Relaxed structures from a DFT study of O2 adsorbed on Ir(211) precovered with 1.6 (MeCp) per nm²

They can include metastable forms and reference structures, such as a clean host or a free molecule. Learned potentials proposed many of the starting structures, and made any amorphous part.

A slab (C18H21Ir120O2), relaxed in rev-vdW-DF2 with the first 60 atoms held:
161
Lattice="13.643 0 0 -2.7286 13.3674 0 0 0 25" pbc="T T F"
Ir 6.822 0 6
Ir -0.273 1.337 6
Ir 6.276 2.674 6
Ir -0.819 4.01 6
Ir 5.73 5.347 6
Ir -1.364 6.684 6
Ir 5.184 8.02 6
Ir -1.91 9.357 6
Ir 4.639 10.694 6
Ir -2.456 12.031 6
Ir 2.183 0.446 6.788
Ir 8.732 1.782 6.788
Ir 1.637 3.119 6.788
Ir 8.186 4.456 6.788
Ir 1.091 5.792 6.788
Ir 7.64 7.129 6.788
Ir 0.546 8.466 6.788
Ir 7.094 9.803 6.788
Ir 0 11.139 6.788
Ir 6.549 12.476 6.788
Ir 11.187 0.891 7.575
Ir 4.093 2.228 7.575
Ir 10.642 3.565 7.575
Ir 3.547 4.901 7.575
Ir 10.096 6.238 7.575
Ir 3.002 7.575 7.575
Ir 9.55 8.912 7.575
Ir 2.456 10.248 7.575
Ir 9.004 11.585 7.575
Ir 1.91 12.922 7.575
Ir 0 0 8.363
Ir 6.549 1.337 8.363
Ir -0.546 2.674 8.363
Ir 6.003 4.01 8.363
Ir -1.091 5.347 8.363
Ir 5.457 6.684 8.363
Ir -1.637 8.02 8.363
Ir 4.912 9.357 8.363
Ir -2.183 10.694 8.363
Ir 4.366 12.031 8.363
Ir 9.004 0.446 9.151
Ir 1.91 1.782 9.151
Ir 8.459 3.119 9.151
Ir 1.364 4.456 9.151
Ir 7.913 5.792 9.151
Ir 0.819 7.129 9.151
Ir 7.367 8.466 9.151
Ir 0.273 9.803 9.151
Ir 6.822 11.139 9.151
Ir -0.273 12.476 9.151
Ir 4.366 0.891 9.938
Ir 10.914 2.228 9.938
Ir 3.82 3.565 9.938
Ir 10.369 4.901 9.938
Ir 3.274 6.238 9.938
Ir 9.823 7.575 9.938
Ir 2.729 8.912 9.938
Ir 9.277 10.248 9.938
Ir 2.183 11.585 9.938
Ir 8.732 12.922 9.938
Ir 13.34 1.323 10.716
Ir 6.248 2.676 10.713
Ir 12.803 4.013 10.713
Ir 5.706 5.347 10.727
Ir 12.255 6.683 10.726
Ir 5.163 8.017 10.729
Ir 11.709 9.348 10.731
Ir 4.615 10.679 10.723
Ir 11.161 12.025 10.72
Ir 4.064 13.363 10.721
Ir 2.155 0.433 11.451
Ir 8.701 1.778 11.454
Ir 1.6 3.117 11.46
Ir 8.158 4.461 11.455
Ir 1.056 5.798 11.485
Ir 7.62 7.134 11.477
Ir 0.532 8.455 11.48
Ir 7.077 9.786 11.477
Ir -0.016 11.125 11.454
Ir 6.519 12.465 11.457
Ir 10.652 3.575 12.234
Ir 11.184 0.912 12.277
Ir 4.094 2.211 12.274
Ir 3.555 4.914 12.273
Ir 10.104 6.244 12.318
Ir 3.002 7.579 12.286
Ir 9.553 8.907 12.285
Ir 2.464 10.249 12.331
Ir 9.013 11.57 12.278
Ir 1.914 12.917 12.295
Ir 13.635 -0.001 13.142
Ir 6.554 1.346 13.099
Ir 13.079 2.662 13.118
Ir 12.536 5.346 13.118
Ir 5.459 6.687 13.123
Ir -1.628 8.027 13.134
Ir 4.919 9.357 13.136
Ir -2.183 10.693 13.134
Ir 4.362 12.029 13.095
Ir 6.007 4.01 13.151
Ir 8.991 0.451 13.787
Ir 1.88 1.775 13.771
Ir 8.43 3.11 13.769
Ir 1.338 4.411 13.759
Ir 7.903 5.757 13.769
Ir 0.24 9.825 13.768
Ir 6.78 11.171 13.76
Ir -0.332 12.474 13.753
Ir 0.762 7.106 13.911
Ir 7.305 8.457 13.912
Ir 3.723 3.531 14.485
Ir 3.194 6.165 14.549
Ir 8.638 12.92 14.497
Ir 4.295 0.914 14.587
Ir 10.847 2.199 14.588
Ir 10.292 4.849 14.583
Ir 9.743 7.553 14.559
Ir 2.648 8.892 14.567
Ir 9.185 10.278 14.556
Ir 2.116 11.598 14.595
H 7.996 0.258 15.809
C 0.972 7.108 16.09
C 7.514 8.509 16.09
O 10.872 4.351 16.343
O 11.174 2.896 16.351
C 2.051 6.107 16.373
C 8.621 7.539 16.393
C 1.619 8.429 16.39
C 8.121 9.851 16.378
H -0.027 6.907 16.492
H 6.515 8.305 16.496
C 3.757 0.196 16.558
C 3.025 8.227 16.645
C 1.336 12.102 16.558
C 5.019 0.898 16.663
H 1.815 5.096 16.711
C 3.299 6.771 16.664
C 9.843 8.252 16.679
C 9.526 9.696 16.651
H 7.518 10.692 16.723
C 2.777 11.971 16.653
C 3.352 13.295 16.695
C 7.509 0.231 16.832
H 8.42 6.529 16.756
H 1.04 9.268 16.777
H 2.803 0.588 16.91
H 0.621 11.373 16.939
H 5.155 1.925 17.001
H 3.319 11.098 17.015
H 5.413 6.527 17.053
H 11.942 8.235 17.125
H 3.675 8.928 17.174
H 10.149 10.432 17.162
H 7.693 1.223 17.268
H 11.145 6.648 17.325
H 4.434 5.081 17.36
C 4.442 6.178 17.435
H 5.323 12.82 17.389
C 11.019 7.732 17.451
H 4.374 6.458 18.502
H 10.885 7.945 18.527

A slab (C18H21Ir120O2), relaxed in rev-vdW-DF2 with the first 60 atoms held:
161
Lattice="13.643 0 0 -2.7286 13.3674 0 0 0 25" pbc="T T F"
Ir 6.822 0 6
Ir -0.273 1.337 6
Ir 6.276 2.674 6
Ir -0.819 4.01 6
Ir 5.73 5.347 6
Ir -1.364 6.684 6
Ir 5.184 8.02 6
Ir -1.91 9.357 6
Ir 4.639 10.694 6
Ir -2.456 12.031 6
Ir 2.183 0.446 6.788
Ir 8.732 1.782 6.788
Ir 1.637 3.119 6.788
Ir 8.186 4.456 6.788
Ir 1.091 5.792 6.788
Ir 7.64 7.129 6.788
Ir 0.546 8.466 6.788
Ir 7.094 9.803 6.788
Ir 0 11.139 6.788
Ir 6.549 12.476 6.788
Ir 11.187 0.891 7.575
Ir 4.093 2.228 7.575
Ir 10.642 3.565 7.575
Ir 3.547 4.901 7.575
Ir 10.096 6.238 7.575
Ir 3.002 7.575 7.575
Ir 9.55 8.912 7.575
Ir 2.456 10.248 7.575
Ir 9.004 11.585 7.575
Ir 1.91 12.922 7.575
Ir 0 0 8.363
Ir 6.549 1.337 8.363
Ir -0.546 2.674 8.363
Ir 6.003 4.01 8.363
Ir -1.091 5.347 8.363
Ir 5.457 6.684 8.363
Ir -1.637 8.02 8.363
Ir 4.912 9.357 8.363
Ir -2.183 10.694 8.363
Ir 4.366 12.031 8.363
Ir 9.004 0.446 9.151
Ir 1.91 1.782 9.151
Ir 8.459 3.119 9.151
Ir 1.364 4.456 9.151
Ir 7.913 5.792 9.151
Ir 0.819 7.129 9.151
Ir 7.367 8.466 9.151
Ir 0.273 9.803 9.151
Ir 6.822 11.139 9.151
Ir -0.273 12.476 9.151
Ir 4.366 0.891 9.938
Ir 10.914 2.228 9.938
Ir 3.82 3.565 9.938
Ir 10.369 4.901 9.938
Ir 3.274 6.238 9.938
Ir 9.823 7.575 9.938
Ir 2.729 8.912 9.938
Ir 9.277 10.248 9.938
Ir 2.183 11.585 9.938
Ir 8.732 12.922 9.938
Ir 13.35 1.33 10.725
Ir 6.249 2.67 10.717
Ir 12.799 3.994 10.722
Ir 5.707 5.341 10.712
Ir 12.253 6.684 10.716
Ir 5.155 8.013 10.716
Ir 11.708 9.357 10.723
Ir 4.606 10.689 10.722
Ir 11.162 12.027 10.737
Ir 4.064 13.361 10.719
Ir 8.711 1.773 11.45
Ir 8.166 4.453 11.448
Ir 2.161 0.444 11.479
Ir 1.609 3.096 11.472
Ir 1.065 5.781 11.454
Ir 7.616 7.132 11.457
Ir 0.527 8.469 11.452
Ir 7.061 9.804 11.491
Ir -0.013 11.14 11.456
Ir 6.514 12.455 11.488
Ir 11.201 0.871 12.281
Ir 4.091 2.222 12.271
Ir 10.633 3.595 12.294
Ir 3.557 4.887 12.265
Ir 10.101 6.243 12.273
Ir 3.006 7.595 12.28
Ir 9.564 8.914 12.319
Ir 2.466 10.255 12.335
Ir 9.005 11.574 12.285
Ir 1.923 12.925 12.317
Ir 6.551 1.346 13.119
Ir 13.09 2.663 13.148
Ir 6.008 4 13.127
Ir -1.091 5.351 13.088
Ir 5.466 6.67 13.134
Ir -1.621 8.031 13.111
Ir 4.911 9.352 13.101
Ir -2.17 10.692 13.143
Ir 4.359 12.033 13.108
Ir -2.728 13.361 13.129
Ir 1.31 4.475 13.746
Ir 7.865 5.77 13.749
Ir 8.964 0.476 13.757
Ir 8.436 3.111 13.77
Ir 0.801 7.125 13.771
Ir 7.345 8.427 13.766
Ir 0.273 9.793 13.783
Ir -0.286 12.438 13.769
Ir 1.837 1.763 13.906
Ir 6.768 11.139 13.906
Ir 4.288 0.906 14.541
Ir 10.817 2.204 14.492
Ir 3.712 3.585 14.541
Ir 3.193 6.188 14.477
Ir 10.338 4.851 14.634
Ir 9.784 7.523 14.559
Ir 2.673 8.816 14.618
Ir 9.19 10.217 14.556
Ir 2.112 11.594 14.642
Ir 8.627 12.944 14.577
C 2.065 1.809 16.093
C 6.939 11.181 16.086
H -0.956 5.776 16.169
C 11.607 5.875 16.262
C 10.912 7.183 16.345
O 3.221 8.718 16.276
O 2.569 11.665 16.328
C 3.218 0.894 16.398
C 2.613 3.178 16.36
C 8.015 10.18 16.364
C 7.566 12.512 16.422
H 8.533 0.395 16.523
H 1.076 1.556 16.497
H 5.931 10.98 16.473
C 4.022 3.093 16.64
H 7.269 5.074 16.626
C 9.516 6.882 16.601
C 4.407 1.667 16.673
H 1.973 4.004 16.672
C 10.726 4.841 16.736
C 9.399 5.396 16.692
H 11.441 8.087 16.657
H 7.765 9.171 16.691
C 9.254 10.859 16.654
C 8.975 12.306 16.666
H 0.342 13.246 16.771
H 6.516 1.773 17.041
H 8.22 3.626 17.036
C 9.465 0.21 17.082
H 11.014 3.871 17.141
H 10.012 1.163 17.16
H 4.606 3.858 17.155
C 8.158 4.715 17.17
H 8.835 7.513 17.175
H 10.108 10.424 17.174
H 9.614 13.018 17.192
H 5.809 0.15 17.302
C 5.634 1.228 17.41
H 6.459 13.245 18.1
H 8.009 4.931 18.244
H 5.522 1.461 18.486

A slab (C18H21Ir120O2), relaxed in rev-vdW-DF2 with the first 60 atoms held:
161
Lattice="13.643 0 0 -2.7286 13.3674 0 0 0 25" pbc="T T F"
Ir 6.822 0 6
Ir -0.273 1.337 6
Ir 6.276 2.674 6
Ir -0.819 4.01 6
Ir 5.73 5.347 6
Ir -1.364 6.684 6
Ir 5.184 8.02 6
Ir -1.91 9.357 6
Ir 4.639 10.694 6
Ir -2.456 12.031 6
Ir 2.183 0.446 6.788
Ir 8.732 1.782 6.788
Ir 1.637 3.119 6.788
Ir 8.186 4.456 6.788
Ir 1.091 5.792 6.788
Ir 7.64 7.129 6.788
Ir 0.546 8.466 6.788
Ir 7.094 9.803 6.788
Ir 0 11.139 6.788
Ir 6.549 12.476 6.788
Ir 11.187 0.891 7.575
Ir 4.093 2.228 7.575
Ir 10.642 3.565 7.575
Ir 3.547 4.901 7.575
Ir 10.096 6.238 7.575
Ir 3.002 7.575 7.575
Ir 9.55 8.912 7.575
Ir 2.456 10.248 7.575
Ir 9.004 11.585 7.575
Ir 1.91 12.922 7.575
Ir 0 0 8.363
Ir 6.549 1.337 8.363
Ir -0.546 2.674 8.363
Ir 6.003 4.01 8.363
Ir -1.091 5.347 8.363
Ir 5.457 6.684 8.363
Ir -1.637 8.02 8.363
Ir 4.912 9.357 8.363
Ir -2.183 10.694 8.363
Ir 4.366 12.031 8.363
Ir 9.004 0.446 9.151
Ir 1.91 1.782 9.151
Ir 8.459 3.119 9.151
Ir 1.364 4.456 9.151
Ir 7.913 5.792 9.151
Ir 0.819 7.129 9.151
Ir 7.367 8.466 9.151
Ir 0.273 9.803 9.151
Ir 6.822 11.139 9.151
Ir -0.273 12.476 9.151
Ir 4.366 0.891 9.938
Ir 10.914 2.228 9.938
Ir 3.82 3.565 9.938
Ir 10.369 4.901 9.938
Ir 3.274 6.238 9.938
Ir 9.823 7.575 9.938
Ir 2.729 8.912 9.938
Ir 9.277 10.248 9.938
Ir 2.183 11.585 9.938
Ir 8.732 12.922 9.938
Ir 13.345 1.331 10.723
Ir 6.247 2.67 10.71
Ir 12.799 3.999 10.711
Ir 5.703 5.345 10.71
Ir 12.253 6.684 10.721
Ir 5.154 8.014 10.718
Ir 11.707 9.358 10.723
Ir 4.606 10.688 10.723
Ir 11.161 12.022 10.73
Ir 4.062 13.356 10.716
Ir 1.608 3.109 11.447
Ir 2.165 0.43 11.453
Ir 8.706 1.773 11.452
Ir 8.158 4.456 11.451
Ir 1.066 5.789 11.454
Ir 7.616 7.132 11.458
Ir 0.523 8.466 11.465
Ir 7.061 9.803 11.491
Ir -0.011 11.133 11.453
Ir 6.515 12.454 11.487
Ir 11.201 0.873 12.273
Ir 4.09 2.222 12.274
Ir 10.637 3.581 12.271
Ir 3.547 4.883 12.279
Ir 10.106 6.245 12.296
Ir 3.004 7.597 12.286
Ir 9.564 8.916 12.322
Ir 2.465 10.256 12.34
Ir 9.006 11.579 12.284
Ir 1.918 12.916 12.323
Ir 6.554 1.346 13.1
Ir 6.004 4.007 13.102
Ir -1.091 5.341 13.087
Ir 5.461 6.679 13.138
Ir -1.628 8.038 13.104
Ir 4.913 9.351 13.109
Ir -2.162 10.698 13.141
Ir 4.366 12.031 13.107
Ir -2.722 13.362 13.133
Ir 13.088 2.673 13.155
Ir 1.838 1.777 13.745
Ir 8.967 0.478 13.755
Ir 8.437 3.114 13.77
Ir 1.325 4.444 13.767
Ir 7.864 5.772 13.753
Ir 0.788 7.112 13.789
Ir 7.352 8.429 13.767
Ir 0.281 9.809 13.792
Ir -0.289 12.465 13.782
Ir 6.771 11.14 13.913
Ir 4.3 0.933 14.546
Ir 10.819 2.219 14.486
Ir 3.191 6.182 14.483
Ir 3.777 3.573 14.573
Ir 10.322 4.855 14.586
Ir 9.769 7.537 14.592
Ir 2.671 8.818 14.619
Ir 9.202 10.23 14.556
Ir 8.625 12.956 14.567
Ir 2.109 11.612 14.652
H -0.163 6.882 15.769
C 6.966 11.184 16.096
C 5.012 3.176 16.346
O 3.155 8.665 16.297
O 2.615 11.742 16.32
C 5.181 1.697 16.362
H 5.848 3.87 16.431
C 8.076 10.216 16.381
C 7.553 12.535 16.416
H 8.486 0.37 16.495
H 5.966 10.958 16.491
H 6.136 1.21 16.564
C 11.015 5.179 16.65
C 9.574 5.306 16.562
C 9.262 6.766 16.561
C 10.525 7.472 16.649
C 9.293 10.944 16.644
C 3.887 1.133 16.696
H 1.055 1.232 16.702
C 11.59 6.499 16.683
C 8.969 12.38 16.656
C 3.656 3.464 16.765
C -0.627 6.807 16.806
H 7.865 9.213 16.751
C 2.953 2.222 16.878
H 8.87 4.563 16.937
H 8.313 7.142 16.944
H 0.948 2.98 17.048
H 11.559 4.294 16.983
H 10.667 8.489 17.011
H 3.722 0.132 17.095
C 9.423 0.22 17.058
H 9.941 1.19 17.121
H 3.288 4.411 17.159
H 10.174 10.552 17.154
H 9.584 13.113 17.182
C 1.522 2.065 17.25
H -0.063 6.01 17.311
H -0.436 7.782 17.276
H 6.425 13.262 18.08
H 1.448 1.835 18.329

A slab (C18H21Ir120O2), relaxed in rev-vdW-DF2 with the first 60 atoms held:
161
Lattice="13.643 0 0 -2.7286 13.3674 0 0 0 25" pbc="T T F"
Ir 6.822 0 6
Ir -0.273 1.337 6
Ir 6.276 2.674 6
Ir -0.819 4.01 6
Ir 5.73 5.347 6
Ir -1.364 6.684 6
Ir 5.184 8.02 6
Ir -1.91 9.357 6
Ir 4.639 10.694 6
Ir -2.456 12.031 6
Ir 2.183 0.446 6.788
Ir 8.732 1.782 6.788
Ir 1.637 3.119 6.788
Ir 8.186 4.456 6.788
Ir 1.091 5.792 6.788
Ir 7.64 7.129 6.788
Ir 0.546 8.466 6.788
Ir 7.094 9.803 6.788
Ir 0 11.139 6.788
Ir 6.549 12.476 6.788
Ir 11.187 0.891 7.575
Ir 4.093 2.228 7.575
Ir 10.642 3.565 7.575
Ir 3.547 4.901 7.575
Ir 10.096 6.238 7.575
Ir 3.002 7.575 7.575
Ir 9.55 8.912 7.575
Ir 2.456 10.248 7.575
Ir 9.004 11.585 7.575
Ir 1.91 12.922 7.575
Ir 0 0 8.363
Ir 6.549 1.337 8.363
Ir -0.546 2.674 8.363
Ir 6.003 4.01 8.363
Ir -1.091 5.347 8.363
Ir 5.457 6.684 8.363
Ir -1.637 8.02 8.363
Ir 4.912 9.357 8.363
Ir -2.183 10.694 8.363
Ir 4.366 12.031 8.363
Ir 9.004 0.446 9.151
Ir 1.91 1.782 9.151
Ir 8.459 3.119 9.151
Ir 1.364 4.456 9.151
Ir 7.913 5.792 9.151
Ir 0.819 7.129 9.151
Ir 7.367 8.466 9.151
Ir 0.273 9.803 9.151
Ir 6.822 11.139 9.151
Ir -0.273 12.476 9.151
Ir 4.366 0.891 9.938
Ir 10.914 2.228 9.938
Ir 3.82 3.565 9.938
Ir 10.369 4.901 9.938
Ir 3.274 6.238 9.938
Ir 9.823 7.575 9.938
Ir 2.729 8.912 9.938
Ir 9.277 10.248 9.938
Ir 2.183 11.585 9.938
Ir 8.732 12.922 9.938
Ir 6.796 -0.001 10.718
Ir 13.347 1.331 10.732
Ir 6.25 2.664 10.723
Ir 12.8 4 10.727
Ir 5.706 5.341 10.71
Ir 12.253 6.677 10.717
Ir 5.154 8.009 10.711
Ir 11.708 9.355 10.72
Ir 4.603 10.692 10.723
Ir 11.163 12.031 10.729
Ir 2.163 0.447 11.477
Ir 8.714 1.766 11.473
Ir 1.616 3.097 11.47
Ir 8.165 4.445 11.45
Ir 1.062 5.778 11.45
Ir 7.613 7.124 11.45
Ir 0.524 8.469 11.458
Ir 7.063 9.804 11.467
Ir -0.015 11.139 11.455
Ir 6.513 12.477 11.492
Ir 11.185 0.88 12.284
Ir 4.091 2.225 12.273
Ir 10.653 3.547 12.282
Ir 3.559 4.88 12.271
Ir 10.092 6.268 12.293
Ir 3.001 7.594 12.28
Ir 9.557 8.915 12.272
Ir 2.474 10.254 12.331
Ir 9.018 11.582 12.322
Ir 1.925 12.916 12.312
Ir 0.004 0.002 13.132
Ir 6.556 1.34 13.122
Ir 13.091 2.666 13.131
Ir 5.996 4.007 13.117
Ir 12.542 5.352 13.14
Ir 5.464 6.669 13.133
Ir -1.619 8.025 13.099
Ir 4.918 9.347 13.109
Ir -2.167 10.694 13.112
Ir 4.363 12.035 13.105
Ir 1.305 4.474 13.746
Ir 7.325 8.441 13.749
Ir 8.414 3.142 13.753
Ir 7.888 5.782 13.768
Ir 0.795 7.117 13.769
Ir 0.291 9.802 13.784
Ir 6.807 11.1 13.771
Ir -0.288 12.435 13.763
Ir 8.945 0.446 13.908
Ir 1.83 1.776 13.913
Ir 4.28 0.9 14.528
Ir 10.271 4.877 14.489
Ir 3.195 6.186 14.477
Ir 10.808 2.253 14.579
Ir 3.708 3.581 14.563
Ir 9.79 7.522 14.632
Ir 2.673 8.816 14.615
Ir 9.241 10.192 14.561
Ir 2.121 11.601 14.648
Ir 8.645 12.892 14.559
C 9.126 0.489 16.086
C 2.064 1.818 16.096
H -1.516 8.407 16.192
C 11.047 8.52 16.269
O 3.204 8.68 16.279
C 10.368 9.838 16.347
O 2.581 11.74 16.326
C 3.166 0.84 16.366
C 9.748 1.822 16.422
C 2.666 3.164 16.42
C 7.475 12.857 16.366
H 8.12 0.281 16.478
H 1.067 1.601 16.505
H 7.984 3.075 16.529
H 0.886 4.395 16.515
C 4.39 1.55 16.634
H 6.69 7.803 16.63
C 8.967 9.555 16.602
C 11.44 0.173 16.655
C 11.158 1.621 16.666
C 4.081 2.989 16.654
C 10.149 7.5 16.741
C 8.83 8.072 16.694
H 10.905 10.736 16.659
H 7.226 11.85 16.698
H 0.246 13.186 16.7
H 7.607 6.322 17.001
H 5.265 1.113 17.115
C 8.917 2.885 17.086
C 1.824 4.226 17.07
H 2.354 5.188 17.14
H 10.422 6.526 17.146
H 11.793 2.336 17.194
H 4.709 3.72 17.166
H 9.463 3.838 17.165
C 7.573 7.41 17.157
H 8.293 10.194 17.175
H 9.564 13.106 17.18
H 8.646 2.551 18.105
H 1.56 3.902 18.094
H 7.433 7.607 18.236
